With MACE-MPA-0 (machine-learned potential), we obtain for ZnPb2SnTe4 (space group P2/m) a G_VRH of 13.99 GPa, a polycrystalline Young's modulus (Hill) of 37.59 GPa, a Poisson's ratio (Voigt–Reuss–Hill average) of 0.343, a longitudinal sound speed in the polycrystalline material of 2.844 km s⁻¹, a polycrystalline transverse sound velocity of 1.389 km s⁻¹ and a θD from elastic constants of 146.7 K.
With DFT-HSE06, we obtain for Y4BiSb3 (space group Cmmm) (at 4 GPa) a calculated electronic band gap of 0.00 eV.
With DFT-HSE06, we obtain for Al4 As3 Sb1 (space group P-4m2) a photon energy at which the absorption coefficient reaches 10 μm⁻¹ of 3.220 eV, an optical reflectance for 589 nm light of 27.19 %, a real part of the complex refractive index at 589 nm of 3.179, an extinction coefficient κ (λ = 589 nm) of 0.022, a real part of the complex refractive index at 193 nm of 1.589 and an extinction coefficient κ (λ = 193 nm) of 2.856.
With DFT-PBEsol, we obtain for Mn2Fe3Zn4 (space group P-3m1) (at 12 GPa) a magnetization M of 1.22 μB per atom.